DFT results

At the HSE12 level, CaGa2TiO6 in R3, rhombohedral shows a calculated band gap of 5.53 eV. At the AM05 level, VSn3 in I4/mmm, tetragonal shows a density of states within about 0.2 eV of the Fermi level of 0.884 states/eV per atom, a mean Fermi velocity of 3.852 10⁵ m/s and a spin polarisation near the Fermi level of 41.84 %.